Calculations on Sr2YAg5S6 (C2/m, no. 12) with r²SCAN yield a volume of 22.1 A^3/atom. With r²SCAN, we obtain for Cu3GaSe4 (I-42m) a volume of 21.0 A^3/atom. Calculations on Ba2Au3InSn4 (P-4m2, no. 115) with r²SCAN yield a volume of 27.1 A^3/atom. Calculations on AgAu4Sb (Cmmm, no. 65) with r²SCAN yield a volume of 18.9 A^3/atom.